{"formula": "zinc indium fluoride (ZnInF3)", "sg": "Cmcm", "case": "(041) facet, In termination above F, F and Zn, from the bulk band edges", "xc": "HSE06", "valence band maximum below the vacuum level [eV]": 4.69}
{"formula": "RbOH", "sg": "Cmc21", "case": "(110) surface, ending in H over O, from the bulk band edges", "xc": "HSE06", "valence band maximum below the vacuum level [eV]": 5.42}
{"formula": "GeSbTe3", "sg": "R-3", "case": "(10-14) surface, ending in Te over Ge, from the bulk band edges", "xc": "HSE06", "valence band maximum below the vacuum level [eV]": 5.11}
{"formula": "type-I clathrate silicon(211)", "case": "half a layer of Si termination above half a layer of Si, half a layer of Si and Si, from the bulk band edges", "xc": "HSE06", "valence band maximum below the vacuum level [eV]": 5.91, "lab value": "Si (Fd-3m): ionisation energy 5.17 eV"}
{"formula": "Nd3CuGeS7", "sg": "P63", "case": "(11-20) surface, ending in half a plane of Cu2Ge2S2 over 2 S, from the bulk band edges", "xc": "HSE06", "remark": "4f levels left out", "valence band maximum below the vacuum level [eV]": 6.18}
{"formula": "CaCo(CO3)2", "sg": "R-3", "case": "(0001) surface, ending in half a plane of Co over CO3, from the bulk band edges", "xc": "r2SCAN+U", "valence band maximum below the vacuum level [eV]": 6.37}
{"formula": "copper titanium sulfide (Cu2TiS3)", "sg": "C2/m", "case": "(20-1) facet, S termination above S and Ti, from the bulk band edges", "xc": "r²SCAN", "valence band maximum below the vacuum level [eV]": 5.43}
{"formula": "CoSb2O4", "sg": "P42/m", "case": "(210) surface, ending in SbO2 over SbO2, SbO (out of SbO2), O, Co2Sb2, O, O, 2 O (out of SbO2), 2 O (out of SbO2), Sb (out of SbO2) and 2 Co, from the bulk band edges", "xc": "r2SCAN+U", "valence band maximum below the vacuum level [eV]": 6.49}
{"formula": "BiAlB2O6(10-1)", "sg": "C2", "case": "O termination above O and O, from the bulk band edges", "xc": "HSE06", "valence band maximum below the vacuum level [eV]": 9.24}
{"formula": "ZnCu2SiSe3S(001)", "sg": "Cm", "case": "half a layer of Cu termination above SeS, from the bulk band edges", "xc": "r²SCAN", "valence band maximum below the vacuum level [eV]": 4.76}
{"formula": "Fe2P2O7 (iron(II) pyrophosphate)", "sg": "P-1", "case": "(001) facet, 2 O termination above Fe, from the bulk band edges", "xc": "r2SCAN+U", "valence band maximum below the vacuum level [eV]": 5.94}
{"formula": "Ag3In2P3O12(010)", "sg": "C2/c", "case": "half a layer of Ag4O4 termination above 2 O, from the bulk band edges", "xc": "HSE06", "valence band maximum below the vacuum level [eV]": 7.56}
{"formula": "SrZr4(PO4)6", "sg": "R-3", "case": "(10-14) surface, ending in O over ZrO, from the bulk band edges", "xc": "HSE06", "valence band maximum below the vacuum level [eV]": 8.38}
{"formula": "copper tin fluoride (CuSnF6)", "sg": "P-1", "case": "(010) facet, F termination above 2 F, from the bulk band edges", "xc": "r²SCAN", "valence band maximum below the vacuum level [eV]": 8.48}
{"formula": "AgVOF4", "sg": "P21/c", "case": "(100) surface, ending in F over AgO, from the bulk band edges", "xc": "r²SCAN", "valence band maximum below the vacuum level [eV]": 7.06}
{"formula": "MgH4C4O6", "sg": "C2/c", "case": "(11-1) surface, ending in MgH over 2 O, from the bulk band edges", "xc": "HSE06", "valence band maximum below the vacuum level [eV]": 7.73}
{"formula": "magnesium beryllium tin arsenide (MgBeSn2As4)", "sg": "I-4", "case": "(001) facet, half a layer of As termination above BeSn, from the bulk band edges", "xc": "r2SCAN+rVV10", "valence band maximum below the vacuum level [eV]": 5.35}
{"formula": "Ba2SrIrO6", "sg": "C2/m", "case": "(11-1) surface, ending in O over SrIrO2, from the bulk band edges", "xc": "r²SCAN", "valence band maximum below the vacuum level [eV]": 4.20}
{"formula": "antiperovskite PbCa3O(110)", "sg": "Pm-3m", "case": "half a layer of Ca termination above CaPbO, from the bulk band edges", "xc": "HSE06", "valence band maximum below the vacuum level [eV]": 1.87}
{"formula": "calcium hafnium sulfide (Ca2HfS4)", "sg": "Cmmm", "case": "(010) facet, HfS2 termination above S, from the bulk band edges", "xc": "HSE06", "valence band maximum below the vacuum level [eV]": 7.05}
{"formula": "KGeON", "sg": "Pca21", "case": "(010) surface, ending in K over O, from the bulk band edges", "xc": "r²SCAN", "valence band maximum below the vacuum level [eV]": 3.14}
{"formula": "SbAsS3(102)", "sg": "Pnma", "case": "half a layer of S termination above Sb, from the bulk band edges", "xc": "HSE06", "valence band maximum below the vacuum level [eV]": 5.78}
{"formula": "AgLaSrSeS2(011)", "sg": "Cmcm", "case": "Ag termination above S, from the bulk band edges", "xc": "r2SCAN+rVV10", "valence band maximum below the vacuum level [eV]": 6.08}
{"formula": "cobalt gallium selenide (CoGa2Se4)", "sg": "I-4", "case": "(001) facet, half a layer of Ga termination above 2 Se, from the bulk band edges", "xc": "r²SCAN", "valence band maximum below the vacuum level [eV]": 5.94}